hybrid DFT (HSE06) gives MgGaTlSe2Te2 [C2, no. 5] (sheared by +3% between the [001] and [010] axes) a theoretical band gap of 1.26 eV.

RPA@r2SCAN gives NiAs-type SnCu [P63/mmc] an energy of formation of -0.04 eV per atom.

rVV10 predicts that GePTe3 [R-3, no. 148] ((0001) in-plane biaxial strain of +3%) (remark: without LO-TO splitting) has a top optical phonon of 264 cm⁻¹.

r2SCAN+D3(BJ) predicts that MgNbVO2F8 [Cm, no. 8] (uniaxial strain ∥ [100]: +3.6%, transverse dimensions constant) (remark: without LO-TO splitting) has a top optical phonon of 1121 cm⁻¹.

DFT (PBEsol) gives ordered ZrTiGe0.5Si0.5 [P4mm, no. 99] a bulk modulus of 140 GPa.

DFT (r2SCAN) gives PdAuNiSn2 [P3m1] a lowest optical phonon at the zone centre (negative if imaginary) of 57.21 cm⁻¹.

hybrid DFT (HSE06) predicts that SrMgS2 [P4/mmm, no. 123] has an energy of formation of -1.76 eV per atom.

DFT (PBEsol) predicts that NaBO2 (sodium metaborate) [Cmc21, no. 36] (-1.5% uniaxial deformation along [010]) has a lowest optical phonon at the zone centre (negative if imaginary) of 56.45 cm⁻¹.

hybrid DFT (HSE06) gives Li2GaRhO4 [P2/m, no. 10] a bulk modulus of 140 GPa.

SevenNet-0 (machine-learned potential) gives SnSi2 [P3m1, no. 156] ((0001) in-plane biaxial strain of +3.6%) an energy relative to the unstrained cell of 18.77 meV/atom and a mean in-plane stress, positive in tension of 3.123 GPa.

DFT (PBEsol) gives Cd2HgSe3 [P3m1, no. 156] (remark: doubtful: two programs disagree under PBEsol) a lattice thermal conductivity along the c axis at 300 K of 1.810 W/(m K).

DFT (r2SCAN) gives Pd3Zn [Pm-3m] (+1.5% biaxial strain in the (001) plane) (remark: without LO-TO splitting) a top optical phonon of 222 cm⁻¹.

SevenNet-l3i5 (machine-learned potential) gives HfMoCo4 [F-43m, no. 216] a shear modulus (Hill average) of 74.00 GPa, a Young's modulus (Hill average) of 200.6 GPa, an elastic constant C11 of 309.4 GPa, an elastic constant C12 of 192.3 GPa, an elastic constant C44 of 86.59 GPa and a Poisson's ratio (Hill average) of 0.355.

TM gives Cd3Be3Se4Te2 [P3m1, no. 156] a volume of 24.1 Å³ per atom.

AM05 predicts that ZrIrCu [Cmcm, no. 63] (at a pressure of 20 GPa) has a density of states within about 0.2 eV of the Fermi level of 0.548 states/eV per atom.

WC predicts that AlGa2B6 [R-3m] (remark: doubtful: it includes the strain energy of another functional's geometry) has an energy of mixing from AlB2 and GaB2 in the P6/mmm structure of 11.63 meV/atom.